Calculated properties

formula & symmetry & system & method & remark & result & experimental value \\
\hline
CsAu₃O₂ & P-3m1 & - & PBE+D3 & - & directional harmonic mean hole mass ⟨1/m_h*⟩⁻¹ 0.637 mₑ & - \\
ordered Hg₀.₅Zn₀.₅S & P3m1 & - & GLLB-SC & - & directional harmonic mean hole mass ⟨1/m_h*⟩⁻¹ 0.443 mₑ & - \\
WMo3Se8 & Pmm2 & +2.4% shear strain between [100] and [010] & GFN1-xTB (tight binding) & - & directional harmonic mean hole mass ⟨1/m_h*⟩⁻¹ 0.968 mₑ; E_strained − E_unstrained 0.285 meV/atom; shear stress 0.190 GPa & - \\
PbSrSn₂O₆ & I-42m & - & r2SCAN+rVV10 & - & directional harmonic mean hole mass ⟨1/m_h*⟩⁻¹ 1.363 mₑ & - \\
YAlGa₂N₄ & I-4 & uniaxially strained by +1.6% along [001] & mBJ & - & directional harmonic mean hole mass ⟨1/m_h*⟩⁻¹ 2.023 mₑ & - \\
AlB₃N₂As₂ & Pmm2 & pressure: 6 GPa & DFT (LDA) & doubtful: the gap is so narrow that the bands may be inverted & directional harmonic mean hole mass ⟨1/m_h*⟩⁻¹ 0.341 mₑ & - \\
HgTe & P3221 & +1% biaxial strain in the (0001) plane & DFT-r2SCAN & - & directional harmonic mean hole mass ⟨1/m_h*⟩⁻¹ 0.737 mₑ; E_strained − E_unstrained 0.431 meV/atom; direction-averaged in-plane stress σ_ip (positive for tension) 0.203 GPa & unstrained HgTe (zinc blende, F-43m): hole mass 0.42 m_e (single value) \\
GeSe & - & 2D form, under an in-plane biaxial strain of +1.5% & DFT-PBE & - & directional harmonic mean hole mass ⟨1/m_h*⟩⁻¹ 0.291 mₑ; E_strained − E_unstrained 2.634 meV/atom; mean in-plane 2D stress (positive = tensile) 0.689 N/m & - \\
Sc3In2N5 & R-3m & - & DFT-r2SCAN & - & directional harmonic mean hole mass ⟨1/m_h*⟩⁻¹ 0.423 mₑ & - \\
MgSn₃O₄ & Cm & - & rev-vdW-DF2 & - & directional harmonic mean hole mass ⟨1/m_h*⟩⁻¹ 2.163 mₑ & - \\
cubic perovskite CsSrF₃ & - & - & DFT-PBE & doubtful & directional harmonic mean hole mass ⟨1/m_h*⟩⁻¹ 1.591 mₑ & - \\
RbLiTa₂O₆ & Amm2 & (001) biaxial strain, ε_∥ = -3%, ε_⊥ = 0 & revPBE & - & directional harmonic mean hole mass ⟨1/m_h*⟩⁻¹ 1.661 mₑ; E_strained − E_unstrained 30.74 meV/atom; direction-averaged in-plane stress σ_ip (positive for tension) -13.27 GPa & - \\
InGa₅Se₄S₂ & Cm & +3.6% (100) biaxial strain & PBE+D3(BJ) & - & directional harmonic mean hole mass ⟨1/m_h*⟩⁻¹ 0.213 mₑ; E_strained − E_unstrained 8.454 meV/atom; direction-averaged in-plane stress σ_ip (positive for tension) 1.367 GPa & - \\
HfGe3O8 & P-42m & - & DFT-PBEsol & - & directional harmonic mean hole mass ⟨1/m_h*⟩⁻¹ 1.537 mₑ & - \\
Zr2TiGeO8 & Cm & -3.6% biaxial strain in the (010) plane & DFT-r2SCAN & doubtful & directional harmonic mean hole mass ⟨1/m_h*⟩⁻¹ 3.646 mₑ; E_strained − E_unstrained 40.20 meV/atom & - \\
PbHgSeTe & R3m & - & PBE+D3(BJ) & - & directional harmonic mean hole mass ⟨1/m_h*⟩⁻¹ 0.575 mₑ & - \\
Ge₂Y₂Te₅ & P-3m1 & - & DFT (LDA) & - & directional harmonic mean hole mass ⟨1/m_h*⟩⁻¹ 0.534 mₑ; Voigt–Reuss–Hill shear modulus 22.61 GPa; E_VRH 56.47 GPa; C11 81.85 GPa; C12 19.34 GPa & - \\
Ga2AlBN4 & Pm & - & DFT-PBE & doubtful & directional harmonic mean hole mass ⟨1/m_h*⟩⁻¹ 0.566 mₑ & - \\
AgLi₃H₈N₄ & I-4 & -1.5% (001) biaxial strain & DFT-PBEsol & doubtful & directional harmonic mean hole mass ⟨1/m_h*⟩⁻¹ 2.485 mₑ & - \\
CdI2 & - & sheet & MS2 & - & directional harmonic mean hole mass ⟨1/m_h*⟩⁻¹ 0.791 mₑ & - \\
MgCdS2 & R3m & +2% biaxial strain in the (0001) plane, other dimensions held & DFT-PBE & - & directional harmonic mean hole mass ⟨1/m_h*⟩⁻¹ 0.472 mₑ; E_strained − E_unstrained 7.231 meV/atom; direction-averaged in-plane stress σ_ip (positive for tension) 2.368 GPa & - \\
PbCdS2 & P3m1 & at 0.5 GPa & WC & - & directional harmonic mean hole mass ⟨1/m_h*⟩⁻¹ 0.759 mₑ & - \\
GaB₇N₈ & Imm2 & pressure: 0.5 GPa & r2SCAN+D4 & - & directional harmonic mean hole mass ⟨1/m_h*⟩⁻¹ 0.782 mₑ & - \\
GeSi₂O₆ & C222 & pressure: 9 GPa & PW91 & doubtful & directional harmonic mean hole mass ⟨1/m_h*⟩⁻¹ 2.402 mₑ & - \\